Calculated properties

Crystal & Symmetry & System & Functional & Remark & Result \\
\hline
MgRuSn4 & I4/mcm & Pt substituting for Ru, 1 in 4 & SevenNet-0 (machine-learned potential) & - & energy of substitution -0.72 eV \\
ordered Ge$_{0.1875}$Si$_{0.8125}$ & Pm & gallium incorporated on the silicon sublattice (Ga$_{Si}$) (site 7 of 13), Ga doping level: 3.85% & DFT-PBE & doubtful & average bond length at the dopant site (4 nearest neighbors) 2.425 angstrom \\